Computed values

[PET-OMat-S (machine-learned potential)] Ru2PtCuAl2 (C2) (remark: without LO-TO splitting): top optical phonon = 329 cm-1
[PBEsol] monoclinic Ni₃Sn₄ (No. 12), [010]–[100] shear strain: +3.6% (remark: without LO-TO splitting): top optical phonon = 246 cm-1
[PBEsol] rhombohedral ordered Rb₀.₅Na₀.₅Br (No. 166) (remark: without LO-TO splitting): top optical phonon = 151 cm-1
[r²SCAN] tetragonal Nb₇Ir (No. 139), same cell size and shape as V₇Ir (remark: without LO-TO splitting): top optical phonon = 360 cm-1